Simulation summary

At the vdW-DF-cx level, Br2SSr2 (space group R-3m) shows an electron effective mass of 0.73 m_e.
At the DFT (LDA) level, BiNbO5 (space group P4/n) (remark: doubtful: the gap is so narrow that the bands may be inverted) shows an electron effective mass of 0.44 m_e.
According to OFR2, Mg2ZnCdTe4 (space group Pm) has an electron effective mass of 0.16 m_e.
At the PBEsol+D3(BJ) level, AlBaGaTe4 (space group P-42m) shows an electron effective mass of 0.21 m_e.
At the DFT (r2SCAN) level, LiRbSbTl (space group R3m) shows an electron effective mass of 0.30 m_e.
According to PBEsol+D3(BJ), Mg3HgS4 (space group Cmmm) has an electron effective mass of 0.23 m_e.
According to DFT (PBEsol), BaBiHgNa (space group F-43m) has an electron effective mass of 0.16 m_e.
According to HSE03+SOC, BiF4In (space group C2/c) (remark: doubtful) has an electron effective mass of 0.66 m_e.
At the WC level, Br3Ca3P (space group Pm-3m) shows an electron effective mass of 0.41 m_e.
According to BLYP+D3(BJ), CsNaS2Zn (space group C2/c) has an electron effective mass of 0.26 m_e.
At the DFT (LDA) level, palladium diarsenide (space group C2/c) (remark: doubtful: the gap is so narrow that the bands may be inverted) shows an electron effective mass of 0.10 m_e.
At the hybrid DFT (HSE06) level, AgIn3La2S8 (space group Imm2) shows an electron effective mass of 0.17 m_e.
At the r2SCAN+D3(BJ) level, Al2SSe2 (space group I4_1md) (remark: doubtful: two programs disagree under rev-vdW-DF2) shows an electron effective mass of 0.40 m_e.
At the DFT (PBEsol) level, Br4Cu2KTl (space group I222) shows an electron effective mass of 3.79 m_e.
According to DFT (PBEsol), AuBr7PbSn (space group P1) (remark: doubtful) has an electron effective mass of 0.93 m_e.
At the rev-vdW-DF2 level, ordered Hf0.25Zr0.75F2 (space group R3m) shows an electron effective mass of 1.00 m_e.
At the DFT (PBEsol) level, SrBiSe3 (space group C2/m) shows an electron effective mass of 0.21 m_e.
At the DFT (PBEsol) level, AlBGa2N4 (space group P3m1) shows an electron effective mass of 0.30 m_e.
According to DFT (r2SCAN), Sn2Ge2STe2Se (space group Pm) (remark: doubtful) has an electron effective mass of 0.20 m_e.
At the DFT (PBEsol) level, Bi2O7Si2 (space group C2/m) shows an electron effective mass of 0.72 m_e.
At the DFT (PBEsol) level, LuInNb2O8 (space group Cm) shows an electron effective mass of 1.43 m_e.
According to DFT (r2SCAN), aluminum orthoniobate (space group P2/c) has an electron effective mass of 1.45 m_e.
At the MGGAC level, ordered PbS0.2Se0.4Te0.4 (space group R3m) (remark: doubtful) shows an electron effective mass of 0.24 m_e.
According to hybrid DFT (HSE06), CuF4Mg (space group P2_1/c) (remark: doubtful) has an electron effective mass of 7.69 m_e.
At the DFT (PBEsol) level, Na2S3Si (space group Cmc2_1) (remark: doubtful) shows an electron effective mass of 0.78 m_e.
At the DFT (r2SCAN) level, AuBeLiZr (space group F-43m) shows an electron effective mass of 0.99 m_e.
According to DFT (PBEsol), NaYBi2O6 (space group R3) has an electron effective mass of 0.61 m_e.
At the PBEsol+D3 level, BeCdHgTe3 (space group Cm) shows an electron effective mass of 0.07 m_e.
According to DFT (LDA), F8Sn2Zr (space group C2/m) has an electron effective mass of 1.20 m_e.
At the DFT (r2SCAN) level, Mg3O8SiZn3 (space group C2/m) shows an electron effective mass of 0.32 m_e.
According to DFT (PBEsol), In2Al4P5As (space group P3m1) has an electron effective mass of 0.35 m_e.
According to DFT (PBEsol), I2O4Pb3Te (space group Amm2) has an electron effective mass of 0.36 m_e.